First-principles data

Zn₂Ti₂N (P-3m1, #164); r2SCAN meta-GGA; resistivity at 300 K of a square wire 8 nm wide in r2SCAN: 34.1 μΩ cm